Calculated properties

Ir_i in amorphous Zn2SiO4, charge 0, mean over cells; PBEsol on r2SCAN geometries (remark: not checked against measurements; a learned potential made the glass; charge or spin leaves the guest in some cells); migration barrier over 10 Å from the lowest-energy site 2.73 eV
additional Ir atom in organosilicate glass (SiCOH) with a 25% fraction of CH2 bridging groups, charge +1, mean over cells; PBEsol on r2SCAN geometries (remark: not checked against measurements; the glass is a bond-switching model; a saddle is unconfirmed; a lower path may be missing); migration barrier over 10 Å from the lowest-energy site 3.85 eV
Ru_i in amorphous La2Hf2O7, charge 0, mean over cells; PBEsol on r2SCAN geometries (remark: not checked against measurements; a learned potential made the glass); migration barrier over 10 Å from the lowest-energy site 2.64 eV
an extra Co atom in densified amorphous SiO2, charge +1, mean over cells; DD-PBE0 on r2SCAN geometries (remark: not checked against measurements; the glass is a bond-switching model); migration barrier over 10 Å from the lowest-energy site 0.68 eV
single Rh interstitial in amorphous SiOₓ, x = 1.75, charge 0, mean over cells; r2SCAN (remark: not checked against measurements; the glass is a bond-switching model); migration barrier over 10 Å from the lowest-energy site 2.09 eV
single Ti interstitial in amorphous SiOₓ, x = 1.5, charge 0, mean over cells; PBEsol on r2SCAN geometries (remark: not checked against measurements; the glass is a bond-switching model; charge or spin leaves the guest in some cells; a lower path may be missing); migration barrier over 10 Å from the lowest-energy site 2.39 eV
single added Ni atom in borophosphosilicate glass of composition B:P:Si = 3:2:14, charge 0, mean over cells; PBEsol on r2SCAN geometries (remark: not checked against measurements; the glass is a bond-switching model; an electronic state is unsure); migration barrier over 10 Å from the lowest-energy site 1.63 eV
Zn_i in amorphous Si2N2O, charge 0, mean over cells; DD-PBE0 on r2SCAN geometries (remark: not checked against measurements; a learned potential made the glass; the guest binds to a flaw of the glass in some cells; the glass settles at the lowest site, which raises the barrier); migration barrier over 10 Å from the lowest-energy site 3.06 eV
Ni_i in amorphous MgSiO3, charge 0, mean over cells; DD-PBE0 on r2SCAN geometries (remark: not checked against measurements; a learned potential made the glass; an electronic state is unsure); migration barrier over 10 Å from the lowest-energy site 1.33 eV
single Mn impurity atom in fluorosilicate glass (FSG) (SiOF) with 7% F, charge 0, mean over cells; PBEsol on r2SCAN geometries (remark: not checked against measurements; the glass is a bond-switching model; charge or spin leaves the guest in some cells); migration barrier over 10 Å from the lowest-energy site 2.00 eV
Fe dissolved interstitially in amorphous silicon nitride SiN:H with 20% H, charge 0, mean over cells; DD-PBE0 on r2SCAN geometries (remark: not checked against measurements; the glass is a bond-switching model; the glass settles at the lowest site, which raises the barrier; a lower path may be missing; the guest binds to a flaw of the glass in some cells); migration barrier over 10 Å from the lowest-energy site 2.84 eV
Zn_i in amorphous SnO2, charge +2, mean over cells; r2SCAN+rVV10 on r2SCAN geometries (remark: not checked against measurements; a learned potential made the glass; may be too low, as a lower state was found); migration barrier over 10 Å from the lowest-energy site 2.56 eV